Crystal & Space group & Theory & K0 [GPa] \\
\hline
Ag3TiF7 & R3m & PET-MAD-S 1.6 (machine-learned potential) & 66 \\